DFT results

When La on Hf's site in monoclinic HfO2 [P21/c] (net spin 2 μB at charge +1 and 1 μB at charge 0) is calculated with HISS (remark: the same atoms are lower as another defect; from an extrapolated curve; such values missed their lab check), the relaxation energy in charge state +1, from the equilibrium geometry of charge state 0 is 1.27 eV and the Huang–Rhys factor in charge state +1, starting from the geometry of charge state 0 is 34.